First-principles data

decomposition of adsorbed CH2C(O)CHC(CH2)O to adsorbed CH2C(CH)O and adsorbed CH2CO on the Ru(10-15) surface was studied in rev-vdW-DF2 (remark: not checked against measurements), where its reaction energy (each species adsorbed separately) equals 0.33 eV.